Simulation summary

## zincblende cadmium telluride
revPBE results
highest Γ-point phonon frequency including LO-TO splitting: 149 1/cm
LO phonon frequency at Γ: 149 1/cm
measured: zone-centre LO phonon = 169 cm⁻¹ (zincblende)

## Ti2InC MAX phase
r2SCAN+rVV10 results
remark: the same as without the splitting, since it is a metal in r²SCAN+rVV10
highest Γ-point phonon frequency including LO-TO splitting: 639 1/cm

## chalcopyrite cadmium silicon phosphide
PBE results
highest Γ-point phonon frequency including LO-TO splitting: 482 1/cm

## rutile-type ruthenium(IV) oxide
optB88-vdW results
remark: the same as without the splitting, since it is a metal in optB88-vdW
highest Γ-point phonon frequency including LO-TO splitting: 693 1/cm

## powellite (calcium molybdate)
r2SCAN+D4 results
highest Γ-point phonon frequency including LO-TO splitting: 920 1/cm

## europium difluoride (EuF2) (No. 225)
rVV10 results
remark: the same as without the splitting, since it is a metal in rVV10
highest Γ-point phonon frequency including LO-TO splitting: 279 1/cm
measured: zone-centre LO phonon = 347 cm⁻¹ (fluorite, 298 K)

## galena (lead(II) sulfide)
r2SCAN+rVV10 results
highest Γ-point phonon frequency including LO-TO splitting: 225 1/cm
LO phonon frequency at Γ: 225 1/cm
measured: zone-centre LO phonon = 210 cm⁻¹ (galena, 298 K, natural grains in sulfide ore, Raman)

## tetragonal barium molybdate
HSE06 results
highest Γ-point phonon frequency including LO-TO splitting: 937 1/cm

## α-gallium(III) nitride
r2SCAN+rVV10 results
highest Γ-point phonon frequency including LO-TO splitting: 745 1/cm
measured: zone-centre LO phonon = 746 cm⁻¹ (wurtzite, single crystal, E1)

## rocksalt ytterbium monosulfide
LAK results
remark: the same as without the splitting, since it is a metal in LAK
highest Γ-point phonon frequency including LO-TO splitting: 212 1/cm
measured: zone-centre LO phonon = 276 cm⁻¹ (77 K, IR)

## rubidium hexafluorozirconate (Rb2ZrF6) (No. 164)
B3LYP results
highest Γ-point phonon frequency including LO-TO splitting: 570 1/cm

## magnesium ferrite (MgFe2O4) (No. 74)
RPBE results
remark: the same as without the splitting, since it is a metal in RPBE
highest Γ-point phonon frequency including LO-TO splitting: 590 1/cm

## InTe (Fm-3m)
r2SCAN+D4 results
remark: the same as without the splitting, since it is a metal in r²SCAN+D4
highest Γ-point phonon frequency including LO-TO splitting: 86.1 1/cm

## Ta4AlC3 (P63/mmc)
rVV10 results
remark: the same as without the splitting, since it is a metal in rVV10
highest Γ-point phonon frequency including LO-TO splitting: 688 1/cm

## zinc-blende CuCl (F-43m)
PBE+D3 results
highest Γ-point phonon frequency including LO-TO splitting: 196 1/cm
LO phonon frequency at Γ: 196 1/cm
measured: zone-centre LO phonon = 216 cm⁻¹

## chalcopyrite zinc tin phosphide (No. 122)
B3LYP results
highest Γ-point phonon frequency including LO-TO splitting: 351 1/cm

## inverse spinel NFO (No. 74)
vdW-DF2 results
remark: the same as without the splitting, since it is a metal in vdW-DF2
highest Γ-point phonon frequency including LO-TO splitting: 568 1/cm

## delafossite copper indium oxide (No. 166)
B3LYP results
highest Γ-point phonon frequency including LO-TO splitting: 699 1/cm

## zircon-type lutetium orthovanadate (No. 141)
HSEsol results
highest Γ-point phonon frequency including LO-TO splitting: 1012 1/cm

## 1T-vanadium diselenide (No. 164)
LDA results
remark: the same as without the splitting, since it is a metal in LDA
highest Γ-point phonon frequency including LO-TO splitting: 363 1/cm

## sanmartinite (zinc tungstate)
PBE+U results
highest Γ-point phonon frequency including LO-TO splitting: 861 1/cm

## SrFe2As2 (I4/mmm)
vdW-DF-cx results
remark: the same as without the splitting, since it is a metal in vdW-DF-cx
highest Γ-point phonon frequency including LO-TO splitting: 302 1/cm

## fluorite-type SrCl2 (Fm-3m)
revPBE+D3 results
highest Γ-point phonon frequency including LO-TO splitting: 225 1/cm
LO phonon frequency at Γ: 225 1/cm
measured: zone-centre LO phonon = 243 cm⁻¹ (fluorite)

## PtSe2 (P-3m1)
HSE06 results
remark: it relaxed far from the starting structure
highest Γ-point phonon frequency including LO-TO splitting: 243 1/cm